Simulation summary

Formula	System	Theory	Remark	Result
amorphous WO3 with 4.1 OH per nm² (a model of tungsten's native oxide), carrying the product of Mo(PhEt)2 → Mo(PhEt)* + PhEt	H2 adsorbed, 1.46 nm² cell	r2SCAN+rVV10	one patch of a glass that a learned potential made; the precursor's own reaction is doubtful	d(H_ads–O_surf), shortest 2.49 Å; Bader charge of the adsorbate 0.00 e
bare (0001) face of ruthenium	reaction C4H10N* + H2 → BuNH2 + H* at a full inhibitor layer of butylamine (bound by BuNH2 → C4H10N* + ½ H2; 2.5 per nm²), 1.57 nm² cell, gas at 10 Pa	transition-state theory on rev-vdW-DF2//r2SCAN+rVV10	r2SCAN+rVV10 missed its lab check on layers' densities and losses	Arrhenius-form activation energy for release of the gaseous product from the surface at 250 °C 1.24 eV; lg(k_des/s⁻¹) for gaseous product desorption, T = 250 °C 6.3
TiN(111), with a full layer of O in the places of the next N, and H on one O in three, carrying the product of O-H* + Ru(dmbd)(CO)3 → O-Ru(CO)3(dmbd·H)*	reaction Ru(CO)3(dmbd·H)* + H2 → RuH(CO)3(dmbd·H)* + H* (with that H on an atom that held the fragment), 0.93 nm² cell, gas at 10 Pa	transition-state theory on rev-vdW-DF2//r2SCAN+rVV10	not checked against measurements; includes a rearrangement of the surface; with estimated vibrations	log10 of the rate constant from the adsorbed state in s⁻¹ at 250 °C 12.6
amorphous SiO2 with 4.1 OH per nm²	reaction O-[C10H23Si]* + HfCp(NMe2)3 → O-Hf(C5H5)(NMe2)2* + [C10H23Si]NMe2 (HfCp(NMe2)3 = (cyclopentadienyl)tris(dimethylamido)hafnium) at a full inhibitor layer of (dimethylamino)dimethyl(octyl)silane (bound by SiMe2(nOct)(NMe2) + H* → SiC10H23* + C2H7N; 2.8 per nm²), 1.45 nm² cell	HSE06-D3(BJ)//r2SCAN+rVV10	not checked against measurements; a higher saddle may lie on the way; an unconfirmed saddle; one patch of a glass that a learned potential made; the slab has a lower form	E_TS − E(separated reactants) 2.78 eV; activation barrier from the adsorbed state 3.86 eV
bare (110) face of tungsten	reaction Hf(NMe2)4 → Hf(NMe2)3* + NMe2* (Hf(NMe2)4 = tetrakis(dimethylamido)hafnium) at a full inhibitor layer of chlorotrimethylsilane (bound by SiMe3Cl → SiC3H9* + Cl*; 2.0 per nm²), 1.48 nm² cell, gas at 10 Pa	transition-state theory on r2SCAN+rVV10	not checked against measurements; from a constrained structure, not a true saddle; the inhibitors move aside, over an unknown barrier; the top may be a constrained point on the way into the layer; with estimated vibrations	log10 of the rate constant from the adsorbed state in s⁻¹ at 250 °C 0.4
Si0.5Ge0.5(100) surface in which each Si–Ge dimer has OH on Si and H on Ge, with the OH alternating between the two sides of the row	reaction Ge-H* + MoCl5 → Ge-MoCl4* + HCl, 1.22 nm² cell, gas at 10 Pa	transition-state theory on optB88-vdW//r2SCAN+rVV10	r2SCAN+rVV10 missed its lab check on sticking probabilities; a higher saddle may lie on the way; an unconfirmed saddle; one random arrangement of the alloy; with estimated vibrations	log₁₀ of the net reaction rate per surface site (s⁻¹) at 150 °C, side reactions ignored 2.8; log₁₀ of the net reaction rate per surface site (s⁻¹) at 250 °C, side reactions ignored 4.1; log₁₀ of the net reaction rate per surface site (s⁻¹) at 350 °C, side reactions ignored 4.1; log₁₀ of the net reaction rate per surface site (s⁻¹) at 450 °C, side reactions ignored 4.0
amorphous HfO2 with 6.7 OH per nm²	trichloro(cyclopentadienyl)hafnium adsorbed on a full inhibitor layer of acetic acid (bound by AcOH + OH* → C2H3O2* + H2O; 6.7 per nm²), less one molecule per cell,, 1.19 nm² cell	rev-vdW-DF2//r2SCAN+rVV10	not checked against measurements; includes a rearrangement of the surface; one patch of a glass that a learned potential made	adsorption energy for molecular (undissociated) adsorption, negative if favorable -0.95 eV
clean β-Mo2N-type tetragonal W2N(001)	reaction Ru(EtCp)2 → C14H17Ru* + H* (by C-H scission, with the H going to the surface's N; Ru(EtCp)2 = bis(ethylcyclopentadienyl)ruthenium), 1.46 nm² cell	optB88-vdW//r2SCAN+rVV10	r2SCAN+rVV10 missed its lab check on barriers; crowded by its periodic images; its electronic state is in doubt; the adsorbed molecule has a nearly broken bond; the slab has a lower form	activation barrier from the adsorbed state 1.94 eV
OH-terminated wz-CoO(0001), 5.7 bridge-bonded OH per nm², a model for cobalt's native oxide	MoCl5 adsorbed on a full inhibitor layer of 3-hexyne (bound by hexyne + H* → C6H11*; 2.8 per nm²), 1.40 nm² cell	transition-state theory on rev-vdW-DF2//r2SCAN+rVV10	not checked against measurements; the adsorbed precursor is ionized, so this holds only at about one per cell; this method nearly closes the oxide's gap; with estimated vibrations	Arrhenius activation energy for molecular desorption (400 °C) 0.89 eV; log10 of the first-order rate constant for molecular desorption in s⁻¹ at 250 °C 7.9; log10 of the first-order rate constant for molecular desorption in s⁻¹ at 400 °C 9.9; log10 of the first-order rate constant for molecular desorption in s⁻¹ at 550 °C 11.1
amorphous Si3N4 with 4.3 NH2 and 4.3 NH per nm², carrying the product of N-H* + MoO2(acac)2 → N-MoO2(acac)* + Hacac	reaction MoO2(acac)* + H2 → MoHO2* + Hacac, 2.33 nm² cell, gas at 10 Pa	transition-state theory on r2SCAN+rVV10	not checked against measurements; its edge-sharing tetrahedra may be unusually reactive; one patch of a glass that a learned potential made; the precursor's own reaction is doubtful; the reference surface relaxed to a lower form; the slab has a lower form	log₁₀ of the net reaction rate per surface site (s⁻¹) at 150 °C, side reactions ignored -13.5; log₁₀ of the net reaction rate per surface site (s⁻¹) at 250 °C, side reactions ignored -10.4; log₁₀ of the net reaction rate per surface site (s⁻¹) at 350 °C, side reactions ignored -8.3; log₁₀ of the net reaction rate per surface site (s⁻¹) at 450 °C, side reactions ignored -6.8
bare TaN(100) (cubic, distorted)	reaction [C2H5O]* + HfCl4 → Cl* + [C2H5O]HfCl3 at a full inhibitor layer of ethanol (bound by EtOH → C2H5O* + ½ H2; 7.8 per nm²), 1.54 nm² cell	r2SCAN+rVV10	not checked against measurements; a structure isn't fully relaxed; from a constrained structure, not a true saddle; its electronic state is in doubt; the ideal slab's distortion is peculiar to this cell	E_TS − E(separated reactants) 4.33 eV; activation barrier from the adsorbed state 4.70 eV
a-MoO3 surface (4.1 OH nm⁻²) representing the native oxide of molybdenum	reaction [C2H5O]* + MoO2Cl2 → Cl* + [C2H5O]MoO2Cl at a full inhibitor layer of ethanol (bound by EtOH + OH* → C2H5O* + H2O; 3.4 per nm²), less one molecule per cell,, 1.46 nm² cell, gas at 10 Pa	transition-state theory on HSE06-D3(BJ)//r2SCAN+rVV10	not checked against measurements; from a constrained structure, not a true saddle; in the adsorbed product the ligand only bridges to the surface; one patch of a glass that a learned potential made; the constraint may raise the top; the products lie above the transition state; with estimated vibrations	log₁₀ of the net reaction rate per surface site (s⁻¹) at 250 °C, side reactions ignored 1.3; log₁₀ of the net reaction rate per surface site (s⁻¹) at 400 °C, side reactions ignored 0.7; log₁₀ of the net reaction rate per surface site (s⁻¹) at 550 °C, side reactions ignored 0.5
bare (111) face of copper	reaction Ru(tmm)(CO)3 → Ru(tmm)(CO)2* + CO* (Ru(tmm)(CO)3 = tricarbonyl(trimethylenemethane)ruthenium) at a full inhibitor layer of imidazole (bound by imidazole → C3H3N2* + ½ H2; 6.1 per nm²), less one molecule per cell,, 1.48 nm² cell	r2SCAN+rVV10	not checked against measurements; an unconfirmed saddle	E_TS − E(separated reactants) 1.47 eV; activation barrier from the adsorbed state 2.06 eV; TS energy on the inhibited surface relative to that on the uninhibited surface, each at its best site 2.09 eV
OH-terminated amorphous Al2O3 (7.2 OH nm⁻²)	reaction O-H* + MoO2Cl2 → O-MoO2Cl* + HCl at a full inhibitor layer of trimethoxy(phenyl)silane (bound by SiPh(OMe)3 + H* → SiC8H11O2* + CH4O; 1.8 per nm²), less one molecule per cell,, 1.11 nm² cell	r2SCAN+rVV10	one patch of a glass that a learned potential made; the slab has a lower form	q_Bader of the reacting O atom at the transition state -1.31 e; q_Bader of the reacting H atom at the transition state 0.52 e; q_Bader of the reacting Mo atom at the transition state 2.58 e; q_Bader of the reacting Cl atom at the transition state -0.61 e
hydroxylated w-ZnO(0001) with 5.6 bridging OH nm⁻²	reaction O-H* + Hf(NMe2)4 → O-Hf(NMe2)3* + HNMe2 (Hf(NMe2)4 = tetrakis(dimethylamido)hafnium) at a full inhibitor layer of (dimethylamino)trimethylsilane (bound by SiMe3(NMe2) + H* → SiC3H9* + C2H7N; 2.8 per nm²), 1.44 nm² cell	r2SCAN+rVV10	the polar slab has an unscreened field	q_Bader of the reacting O atom at the transition state -1.30 e; q_Bader of the reacting H atom at the transition state 0.51 e; q_Bader of the reacting Hf atom at the transition state 2.48 e; q_Bader of the reacting N atom at the transition state -1.24 e
Si(100)-2×1 fully covered by H–Si–Si–OH dimers with the same orientation along the row	reaction O-H* + HfCp(NMe2)3 → O-Hf(C5H5)(NMe2)2* + HNMe2 (HfCp(NMe2)3 = (cyclopentadienyl)tris(dimethylamido)hafnium), 1.18 nm² cell, gas at 10 Pa	transition-state theory on r2SCAN+rVV10	this method missed its lab check on sticking probabilities	log₁₀ of the net reaction rate per surface site (s⁻¹) at 150 °C, side reactions ignored 4.1; log₁₀ of the net reaction rate per surface site (s⁻¹) at 250 °C, side reactions ignored 4.1; log₁₀ of the net reaction rate per surface site (s⁻¹) at 350 °C, side reactions ignored 3.9; log₁₀ of the net reaction rate per surface site (s⁻¹) at 450 °C, side reactions ignored 3.4
amorphous TiO2 with 4.1 OH nm⁻² after the reaction O-H* + MoOCl4 → O-MoOCl3* + HCl	H2 adsorbed, 1.46 nm² cell, gas at 10 Pa	transition-state theory on optB88-vdW//r2SCAN+rVV10	not checked against measurements; one patch of a glass that a learned potential made	log10(θ) at adsorption-desorption equilibrium for the intact molecule, 250 °C, reactions ignored -7.3
Si0.5Ge0.5(100), with OH on each dimer's Si and H on its Ge, on alternate sides of the row versus amorphous SiO2 with 4.1 OH per nm²	initial uptake of Mo(CO)6 with no inhibitor, precursor at 10 Pa	transition-state theory on optB88-vdW//r2SCAN+rVV10 (no better than guessing on published processes)	r2SCAN+rVV10 missed its lab check on sticking probabilities; first steps on ideal surfaces, not a film's selectivity; one patch of a glass that a learned potential made; the slab has a lower form; this approach missed its lab check on selectivity	log₁₀ of the hydroxylated SiGe-to-SiO2 uptake rate ratio at 150 °C -4.7; log₁₀ of the hydroxylated SiGe-to-SiO2 uptake rate ratio at 250 °C -3.8; log₁₀ of the hydroxylated SiGe-to-SiO2 uptake rate ratio at 350 °C -3.1
4H-SiC(0001) slab with every top-layer silicon atom terminated by one OH group	reaction Mo(PhEt)2 → Mo(PhEt)* + PhEt (Mo(PhEt)2 = bis(ethylbenzene)molybdenum), 0.98 nm² cell	r2SCAN+rVV10	on the hexagonally stacked one of this polytype's two terraces	Mo-O distance of the bond formed in the reaction, in the product geometry 2.26 Å
bare NiSi(010), in the setting Pnma, whose b is the shortest axis	MoO2Cl2 adsorbed on a full inhibitor layer of (dimethylamino)trimethylsilane (bound by SiMe3(NMe2) → SiC5H14N* + ½ H2; 0.9 per nm²), 1.13 nm² cell	optB88-vdW//r2SCAN+rVV10	not checked against measurements; includes a rearrangement of the surface; the slab has a lower form	adsorption energy for molecular (undissociated) adsorption, negative if favorable -2.40 eV
Mo(110), with half a layer of O in threefold hollows (2×1)	MoCl5 adsorbed on a full inhibitor layer of aniline (bound by aniline → C6H6N* + ½ H2; 3.9 per nm²), less one molecule per cell,, 1.82 nm² cell	optB88-vdW//r2SCAN+rVV10	not checked against measurements; the adsorbed precursor is ionized, so this holds only at about one per cell	adsorption energy for molecular (undissociated) adsorption, negative if favorable -1.32 eV
bare Co(0001)	reaction HfCpCl3 → Hf(C5H5)Cl2* + Cl* (HfCpCl3 = trichloro(cyclopentadienyl)hafnium), 0.84 nm² cell, gas at 10 Pa	transition-state theory on optB88-vdW//r2SCAN+rVV10	r2SCAN+rVV10 missed its lab check on sticking probabilities; the product can fall back, so it assumes a further step that takes 1 s	log₁₀ of the net reaction rate per surface site (s⁻¹) at 150 °C, side reactions ignored 3.1; log₁₀ of the net reaction rate per surface site (s⁻¹) at 250 °C, side reactions ignored 2.5; log₁₀ of the net reaction rate per surface site (s⁻¹) at 350 °C, side reactions ignored 1.0; log₁₀ of the net reaction rate per surface site (s⁻¹) at 450 °C, side reactions ignored -1.0
bare (111) face of platinum	reaction Ru(dmpd)2 → Ru(dmpd)* + dmpd* (Ru(dmpd)2 = bis(2,4-dimethylpentadienyl)ruthenium), 1.07 nm² cell	r2SCAN+rVV10	an unconfirmed saddle; its electronic state is in doubt	lower bound on the imaginary frequency of the transition state 57 cm-1
hydroxylated hexagonal La2O3(0001) slab with a surface OH concentration of 10.0 nm⁻²	reaction O-H* + Ru(EtCp)2 → O-Ru(EtCp)* + EtCpH (Ru(EtCp)2 = bis(ethylcyclopentadienyl)ruthenium) at a full inhibitor layer of aniline (bound by aniline + OH* → C6H6N* + H2O; 3.3 per nm²), less one molecule per cell,, 1.20 nm² cell, gas at 10 Pa	transition-state theory on ωB97M-V//r2SCAN+rVV10	not checked against measurements; other bonds change too; the slab has a lower form; the surface has many forms, and lower ones may exist; with estimated vibrations	log10 k_r (reverse reaction, k_r in s⁻¹) at 250 °C 10.6
hydroxylated monoclinic ZrO2(-111), with 4.5 bridging OH per nm², carrying the product of O-H* + Mo(NMe2)4 → O-Mo(NMe2)3* + HNMe2	reaction Mo(NMe2)3* + H2 → MoH(NMe2)2* + HNMe2 (with further changes of bonds), 1.33 nm² cell, gas at 10 Pa	transition-state theory on ωB97M-V//r2SCAN+rVV10	not checked against measurements; a barrierless path may exist; a bond of the adsorbed molecule is much longer than in the gas; a structure isn't fully relaxed; includes a rearrangement of the surface; other bonds change too; the precursor's own reaction is doubtful	log₁₀ of the net reaction rate per surface site (s⁻¹) at 150 °C, side reactions ignored -7.6; log₁₀ of the net reaction rate per surface site (s⁻¹) at 250 °C, side reactions ignored -5.7; log₁₀ of the net reaction rate per surface site (s⁻¹) at 350 °C, side reactions ignored -4.4; log₁₀ of the net reaction rate per surface site (s⁻¹) at 450 °C, side reactions ignored -3.5